Simulation summary

Formula  Symmetry  System  Method  Remark  Result
cubic CoTi  #221  at 8 GPa  DFT (r2SCAN)  -  mean Fermi velocity 4.210 10⁵ m/s
trigonal PdTeSe  #156  -  PBE+D3(BJ)  doubtful  mean Fermi velocity 5.890 10⁵ m/s
IrAl3  R-3m  -0.8% uniaxial strain along [1-100]  DFT-PBEsol  doubtful  mean Fermi velocity 6.353 10⁵ m/s
rhombohedral InCuAsCl  #160  -  PBE+D3(BJ)  -  mean Fermi velocity 3.891 10⁵ m/s
trigonal NiWP$_2$  #164  -  TPSS  doubtful  mean Fermi velocity 4.997 10⁵ m/s
rhombohedral Eu$_2$TeSe  #166  -  DFT-PBEsol  -  mean Fermi velocity 1.562 10⁵ m/s; largest spin moment on one atom 6.751 μB
tetragonal FeMnW$_2$  #123  -  LAK  doubtful  mean Fermi velocity 3.907 10⁵ m/s
B2 AlIr  -  -  DFT (LDA)  -  mean Fermi velocity 4.726 10⁵ m/s; shear modulus (Hill average) 102.3 GPa; Young's modulus (Hill average) 271.3 GPa; elastic constant C11 344.7 GPa; elastic constant C12 217.2 GPa; elastic constant C44 140.5 GPa
AuZn3  P-6m2  -  WC  doubtful  mean Fermi velocity 11.32 10⁵ m/s
B2 cobalt monoaluminide  #221  at 2.5 GPa  revTPSS  doubtful  mean Fermi velocity 2.979 10⁵ m/s
orthorhombic PbTiCSn  #25  at 1 GPa  DFT-PBEsol  doubtful  mean Fermi velocity 3.969 10⁵ m/s
fcc aluminium  -  -  DFT (r2SCAN)  doubtful  mean Fermi velocity 15.26 10⁵ m/s